Calculated properties

formula; symmetry; case; theory; remark; result
Nb12Al13Co; No. 10; well-separated dopants; HSE06; doubtful: it includes the strain energy of another functional's geometry; interaction energy of the pair (negative for attraction) 0.252 eV
Mg4Rh2Ag3; No. 164; (10-10) slab, t_film = 7.7 Å; mBEEF; -; surface energy 1.40 J/m2
CaNi2P4; No. 70; (100) slab, t_film = 5.1 Å; LDA; -; density of states within about 0.2 eV of the Fermi level 0.531 states/eV per atom
Sc2Rh5CuB2; No. 127; neutral copper antisite on the rhodium site (4-fold site), 40-atom supercell; PBEsol; -; density of states within about 0.4 eV of the Fermi level 0.470 states/eV per atom
LiLa3Ti4O12; No. 8; -; HISS; -; density of states within about 0.4 eV of the Fermi level 0.185 states/eV per atom
PrIr2Ge2; P4/nmm; (100) surface, 4.2 Å film; PBEsol; -; surface energy 1.44 J/m2
M-type lutetium orthotantalate; -; scandium substitutional on lutetium, site fraction 1/4; r2SCAN; -; "theoretical widest gap near the Fermi level 4.408 eV; theoretical gap between filled and empty levels 4.408 eV"
CaZnIn; No. 62; gallium substitutional on indium, site fraction 1/8; HSE06; -; density of states within about 0.4 eV of the Fermi level 0.340 states/eV per atom
TbNi2B2C; No. 139; -; HSE12; -; net magnetic moment 1.10 μB/atom
TiNbCo4; No. 12; -; HSE06; -; density of states within about 0.4 eV of the Fermi level 0.845 states/eV per atom
SrAg2Zn; R3m; -; r2SCAN; -; "lattice constant a 4.581 Å; lattice constant c 16.09 Å"
Rh4PtGa5; No. 123; (110) slab, t_film = 6.2 Å; HSE06; -; work function 4.75 eV
BaFeCoP2; I-4m2; (100) surface, 7.4 Å film; LDA; -; net magnetic moment 0.13 μB/atom
NiCu5; No. 164; -; WC; -; net magnetic moment 0.00 μB/atom
YTaIr2Sb2; Pmn21; (110) surface, 12.0 Å film; SCAN+rVV10; doubtful: it includes the strain energy of another functional's geometry; surface energy 2.19 J/m2
Sc3RhAu2; No. 123; (101) slab, t_film = 9.4 Å; vdW-DF3-opt2; doubtful: it includes the strain energy of another functional's geometry; surface energy 1.67 J/m2
Fe13Ga9; C2/m; neutral Fe vacancy (site 4 of 6), 44-atom cell, Fe-rich; r2SCAN; -; formation energy 1.14 eV
CaZnP; No. 12; (100) slab, t_film = 9.6 Å; HSE06; -; work function 3.20 eV
InGaAl4As6; No. 156; neutral arsenic antisite on the gallium site, 48-atom cell, chemical potentials of the pure elements; SevenNet-l3i5 (machine-learned potential); -; formation energy 1.05 eV
Zr3CuAl3Ge2; P-62m; Ga substituting for Ge, 1 in 6; r2SCAN+D3(BJ)-ATM; -; substitution energy 0.12 eV
LaRhAsF; No. 129; (101) slab, t_film = 7.3 Å; r2SCAN; doubtful: the gap is so narrow that the bands may be crossed or inverted; theoretical smallest direct gap 0.458 eV
AgInSn3; No. 12; (001) slab, t_film = 17.4 Å; PBEsol; -; work function 4.14 eV
Cd3S2Te; Fdd2; -; Stillinger-Weber (force field); -; volume 27.6 Å³/atom
SrCa2Ag9; No. 12; neutral calcium interstitial, 36-atom supercell; r2SCAN; -; density of states within about 0.4 eV of the Fermi level 0.431 states/eV per atom
MnCu4ZnAl2; No. 123; neutral manganese antisite on the aluminum site (next to 8 Cu and 4 Zn), 32-atom supercell; PBEsol; -; "mean outward shift of the defect site's first shell of neighbours -0.012 Å; largest shift of a host atom 0.032 Å"
TiW5AlCu; No. 25; -; BEEF-vdW; doubtful: it includes the strain energy of another functional's geometry; energy of mixing from TiW5Al2 and TiW5Cu2 in the P-4m2 structure 17.04 meV/atom
Ir2Cu3Al5; No. 12; -; r2SCAN; -; density of states within about 0.4 eV of the Fermi level 0.290 states/eV per atom
ZnSbI; No. 15; indium substitutional on zinc, site fraction 1/10; r2SCAN+rVV10; doubtful; substitution energy 0.98 eV
ZrTiAs; No. 139; (100) slab, t_film = 5.6 Å; PBEsol; -; density of states within about 0.2 eV of the Fermi level 1.491 states/eV per atom
ScPdCuSn; No. 216; (110) slab, t_film = 4.5 Å; r2SCAN; -; "mean distance to the nearest neighbour 2.702 Å; distance between the film's outermost nuclei 2.487 Å; shortest distance between two atoms 2.685 Å"
SrPtAl2Si; No. 107; (100) slab, t_film = 12.6 Å; r2SCAN; -; surface energy 1.17 J/m2
BaCaCdAs2; No. 36; -; PBEsol; -; "hole mass (harmonic mean over directions) 0.209 m_e; shear modulus (Hill average) 29.05 GPa; Young's modulus (Hill average) 71.90 GPa; Poisson's ratio (Hill average) 0.238; longitudinal speed of sound in a polycrystal 3.979 km/s"